At the r2SCAN meta-GGA level, Cl at the Σ3 (111)[1-10] symmetric tilt grain boundary in fcc Ir (substituting for Ir on the boundary plane, one solute atom per 0.77 nm²) (remark: this method missed its lab check) shows a segregation energy ΔE_seg from a bulk Ir substitutional site (negative if bound) of -0.19 eV.